Calculated properties

Compound; Space group; Case; Theory; Remark; Result; experiment
WSeS; #12; point defect Sb(Se) (site 1 of 2), substitution level 1/8; r2SCAN+D3(BJ); doubtful: the moment doesn't fit the electron count, so bands are partly filled on this k-mesh; "cell spin magnetic moment 0.864 μB; largest local magnetic moment (spin contribution) 0.103 μB"; -
YBi2O4Cl; #123; point defect Cd(Bi), 25% Cd doping; r²SCAN; doubtful; cell spin magnetic moment 0.998 μB; -
FeB-type LaSi; #62; -; r²SCAN; -; near-Fermi-level density of states (DOS, window half-width ≈ 0.2 eV) 0.795 states/eV per atom; -
Cd2MgZnTe4; #82; -; revPBE+D3(BJ); -; "reciprocal of the direction-averaged inverse hole effective mass 0.238 m_0; energy of mixing ΔE_mix (reference states: CdZnTe2 and CdMgTe2, both in space group I-42d) 4.153 meV atom⁻¹"; -
ZrSiS(100); #129; 7.0 Å thin film; PET-OMAD-S (machine-learned potential); -; surface energy 1.7 J/m2; -
beta-Ga2O3; C2/m; (100) surface, 17.9 Å film; optB88-vdW; -; theoretical band gap Eg 2.2 eV; bulk Ga2O3 (β, C2/m): optical gap = 4.7 eV (single crystal, (100) face, UV transmission)
Mg3P2(111); #224; 7.0 Å thin film; GGA-PBE; -; surface energy 0.4 J/m2; -
BiSbSeTe2; P1; -; PBE+D3(BJ); -; "lattice constant a 4.240 Å; lattice parameter b 7.334 Å; c-axis length 10.29 Å"; -
TiCrB; #189; point defect Cl(B) (next to 6 Cr and 3 Ti), 11.1% Cl doping; r2SCAN+rVV10; -; "near-Fermi-level density of states (DOS, window half-width ≈ 0.4 eV) 0.444 states/eV per atom; electron spin polarization in an energy window around EF -15.69 %; cell spin magnetic moment 11.95 μB; largest local magnetic moment (spin contribution) 1.722 μB"; -
ordered In0.5Ga0.5S(100); #31; 5.7 Å thin film; LAK; doubtful: it includes the strain energy of another functional's geometry; surface energy 0.7 J/m2; -
In3P2As(11-20); #156; 8.5 Å thin film; PET-MAD-S 1.6 (machine-learned potential); -; surface energy 0.6 J/m2; -
Th3Rh3Al2Ga; #38; -; PET-MAD-S 1.6 (machine-learned potential); -; "VRH shear modulus G 39.25 GPa; Young's modulus (Voigt–Reuss–Hill average) 105.3 GPa; maximum phonon frequency at Γ (simulation cell) 301.4 cm⁻¹; energy of mixing ΔE_mix (reference states: ThRhAl and ThRhGa, both in space group P-62m) -2.819 meV atom⁻¹; Voigt-Reuss-Hill Poisson ratio ν_VRH 0.341; longitudinal sound velocity vl (polycrystalline) 4.006 km s⁻¹"; -
AlGaSeS; -; sheet; GGA-PBE; -; "mean nearest-neighbor separation 2.393 Å; thickness between the outermost atoms 4.747 Å; lattice constant a 6.419 Å; Al–neighbour distance averaged over the 4 closest atoms 2.399 Å; Ga–neighbour distance averaged over the 4 closest atoms 2.486 Å"; -
ScGaAl2O6; #146; point defect Sn(Ga), substitution level 1/4; MACE-MPA-0 (machine-learned potential); -; substitution energy 1.4 eV; -
BeGePAs; #160; point defect Be(Ge) (q = 0), 28-atom supercell; GGA-PBEsol; -; near-Fermi-level density of states (DOS, window half-width ≈ 0.4 eV) 0.189 states/eV per atom; -
low cristobalite (SiO2); -; (001)-oriented surface, 5.3 Å thin film; GGA-PBEsol; -; ionisation energy 7.7 eV; SiO2 (amorphous): ionisation energy = 9.4 eV
HfTaTe4; #10; sheet, 4 ML; LDA; -; near-Fermi-level density of states (DOS, window half-width ≈ 0.2 eV) 0.516 states/eV per atom; -
YScN2(110); #123; 21.3 Å thin film; SevenNet-l3i5 (machine-learned potential); -; surface energy 0.8 J/m2; -
Hf3NbN4; #221; point defect Mo(Hf), substitution level 1/12; GGA-PBE; -; near-Fermi-level density of states (DOS, window half-width ≈ 0.4 eV) 0.390 states/eV per atom; -
θ-TaN(11-20); -; 8.8 Å thin film; GGA-PBE; -; near-Fermi-level density of states (DOS, window half-width ≈ 0.2 eV) 0.510 states/eV per atom; -
HfSSe; P3m1; -; GGA-PBE; -; reciprocal of the direction-averaged inverse hole effective mass 0.286 m_0; -
LaMn2Ge2(101); #139; 11.3 Å thin film; GGA-PBE; doubtful: it includes the strain energy of another functional's geometry; surface energy 1.4 J/m2; -
InGaSe3; R3c; (11-20) surface, 6.8 Å film; r²SCAN; doubtful: it includes the strain energy of another functional's geometry; surface energy 0.2 J/m2; -
ThGe2; I41/amd; (110) surface, 4.3 Å film; r²SCAN; -; near-Fermi-level density of states (DOS, window half-width ≈ 0.2 eV) 0.664 states/eV per atom; -